First-principles data

When Hg4ZnS5 in I-4m2, tetragonal is calculated with GGA-PBEsol, the c44 is 27.01 GPa, the Poisson's ratio (Hill) is 0.369, the longitudinal wave speed cL in a polycrystal is 3.512 km/s, the transverse wave speed cT in a polycrystalline solid is 1.598 km/s and the Debye temperature (elastic) is 185.9 K.
We ran SevenNet-l3i5 (machine-learned potential) on Hf2GaC in R-3m and found that its c44 is 60.08 GPa, its Poisson's ratio (Hill) is 0.305, its longitudinal wave speed cL in a polycrystal is 4.277 km/s, its transverse wave speed cT in a polycrystalline solid is 2.266 km/s and its Debye temperature (elastic) is 296.5 K.
We ran PET-MAD-S 1.6 (machine-learned potential) on MgZnIn4O8 in R3m, rhombohedral and found that its c44 is 52.53 GPa, its Poisson's ratio (Hill) is 0.330, its longitudinal wave speed cL in a polycrystal is 6.074 km/s, its transverse wave speed cT in a polycrystalline solid is 3.057 km/s and its Debye temperature (elastic) is 438.6 K.
We ran PET-OMAD-S (machine-learned potential) on SrCa2CuN in P4/mmm and found that its c44 is 20.27 GPa, its Poisson's ratio (Hill) is 0.255, its longitudinal wave speed cL in a polycrystal is 4.833 km/s, its transverse wave speed cT in a polycrystalline solid is 2.773 km/s and its Debye temperature (elastic) is 320.4 K.